* MgCdTe2 (C2/m): r2SCAN mean bond length at the Te site for 6-fold coordination 3.012 angstrom
* In4HgSeTeS (P2/m), 1 + 1 superlattice: r2SCAN mean bond length at the Te site for 6-fold coordination 3.050 angstrom, mean bond length at the S site for 6-fold coordination 2.918 angstrom
* ordered In2Te0.5S0.5 (C2/m), SL with (m, n) = (2, 2): PBEsol mean bond length at the Te site for 6-fold coordination 3.073 angstrom, mean bond length at the S site for 6-fold coordination 2.849 angstrom
* Sb3TeS (P2/c), SL with (m, n) = (2, 2): r2SCAN mean bond length at the Te site for 6-fold coordination 3.251 angstrom, mean bond length at the S site for 6-fold coordination 3.166 angstrom